We ran r2SCAN+rVV10 on InZnPTe in Pmn2_1, No. 31 and found that its incompressibility is 60 GPa.
We ran DFT-r2SCAN on the iron nickel boride FeNiB in Fmmm, No. 69 and found that its incompressibility is 254 GPa.
When Ti11Mn8SnH8 in C2/m is calculated with DFT-r2SCAN, the incompressibility is 82 GPa.
We ran DFT-r2SCAN on intermetallic V6InSn in Pmma, No. 51 and found that its incompressibility is 118 GPa.
When the lithium zinc antimonide LiZn3Sb5 in P-43m, No. 215 is calculated with r2SCAN+D4, the incompressibility is 49 GPa.
When full-Heusler AlNbFe2 is calculated with DFT-r2SCAN, the incompressibility is 227 GPa.
We ran DFT-r2SCAN on intermetallic HfMoMn4Al2 in P4/mmm, No. 123 and found that its incompressibility is 98 GPa.
When the cobalt iron telluride CoFeTe2 in Pc, No. 7 is calculated with DFT-r2SCAN, the incompressibility is 18 GPa.